Simulation summary

HSE06 hybrid DFT predicts that Y$_4$NBr$_3$Cl$_2$ in #12 has a calculated VBM–CBM gap of 0.00 eV.